{"formula": "LaPt₄Zn₂Al", "sg": "R3̄m", "xc": "PBEsol", "remark": "without LO-TO splitting", "highest zone-center phonon frequency [cm-1]": 365}
{"formula": "MoGeO₄", "sg": "I4₁md", "xc": "PET-OMat-S (machine-learned potential)", "remark": "without LO-TO splitting", "highest zone-center phonon frequency [cm-1]": 773}
{"formula": "BaAuAl₂Ge", "sg": "I4mm", "xc": "PET-MAD-S 1.6 (machine-learned potential)", "remark": "without LO-TO splitting", "highest zone-center phonon frequency [cm-1]": 287}
{"formula": "In2SeS", "sg": "P2/m", "xc": "PET-OMAD-S (machine-learned potential)", "remark": "without LO-TO splitting", "highest zone-center phonon frequency [cm-1]": 296}
{"formula": "CsRbCd2P2", "sg": "P-3m1", "xc": "PET-MAD-S 1.6 (machine-learned potential)", "remark": "without LO-TO splitting", "highest zone-center phonon frequency [cm-1]": 258}
{"formula": "Pb3Zn2S5", "sg": "C2/m", "xc": "MACE-MPA-0 (machine-learned potential)", "remark": "without LO-TO splitting", "highest zone-center phonon frequency [cm-1]": 314}
{"formula": "Ta₂Co₆B", "sg": "Fm3̄m", "xc": "MACE-MPA-0 (machine-learned potential)", "remark": "without LO-TO splitting", "highest zone-center phonon frequency [cm-1]": 654}
{"formula": "Y₄TaN₅", "sg": "I4", "xc": "PBEsol", "remark": "without LO-TO splitting", "highest zone-center phonon frequency [cm-1]": 520}